Simulation summary

At the LAK ΔSCF on r²SCAN geometries level, a Zn atom (neighbours O at 1.94 and 1.96 Å; H at 1.75 Å; nearest metal Ga at 2.56 Å; 1.34 Å from the defect) at an O vacancy holding one H (charge -1; as H on metal; the missing O was bonded to 1 Ga and 2 Zn; nearest metals Zn at 1.3 Å, Zn at 1.6 Å, Ga at 1.7 Å, In at 3.1 Å and Zn at 3.5 Å) in amorphous InGaZnO4 of low density (5.24 g/cm³) (remark: not checked against measurements; a learned potential made the glass; metals trap two of the electrons, and in HSE06 such forms are almost never as stable as charge +1; without the cell's charged background, about 0.2 eV higher per unit of positive charge) shows a Zn 2p chemical shift in binding energy, referenced to the average of all Zn sites in the defect-free film of 0.05 eV.